Computed values

We ran PBEsol ΔSCF on HSE06 geometries on an O atom (bonded to 3 Hf at 1.92 to 2.13 Å; 3.9 Å from the defect's centre; 3.2 Å into the amorphous HfO2 from the other interface) at an O vacancy (charge +2; 5.5 Å into the amorphous HfO2 from the interface) in a stack of non-crystalline HfO$_{2}$ layer over a non-crystalline SiO$_{2}$ underlayer (remark: atoms' shifts narrowly missed their lab check; one small model of the interface) and found that its O 1s BE shift vs. the same atom without the defect is 0.63 eV, its initial-state O 1s binding energy shift relative to the same atom in the defect-free structure is 0.66 eV and its final-state term of ΔE$_{B}$(O 1s) relative to the same atom in the defect-free model is -0.03 eV.
We ran HSE06 ΔSCF on r2SCAN geometries on an O atom (neighbours Ga at 1.93 Å (which has 3 O), Zn at 1.96 Å (4 O), In at 2.13 Å (5 O), Zn at 2.25 Å (5 O); 3.06 Å from the defect) at an O vacancy (charge 0; the missing O was bonded to 2 Ga and 1 Zn; nearest metals Ga at 1.5 Å, Ga at 1.7 Å, Zn at 2.0 Å, Zn at 3.5 Å and Ga at 3.6 Å) in non-crystalline In–Ga–Zn oxide with [In]:[Ga]:[Zn] = 1:1:2 (remark: not checked against measurements; a learned potential made the glass) and found that its core-electron binding energy shift ΔCEBE of O 1s from the O mean in the defect-free film is -0.18 eV.
When the F$_{O}$–Sc$_{Zr}$ pair in monoclinic ZrO$_{2}$ (P2$_{1}$/c) (charge 0, on the O site with 3 Zr at 2.05 to 2.16 Å, atom: O with 3 Zr at 2.13 to 2.25 Å and 1 Sc at 2.18 Å, 2.2 Å from the defect) is calculated with HSE06 ΔSCF on r2SCAN geometries (remark: such values missed their lab check), the oxygen 1s core-electron binding energy minus its value at the same site in the defect-free lattice is -0.26 eV and the O 1s binding energy minus its site-averaged value in the defect-free lattice is -0.01 eV.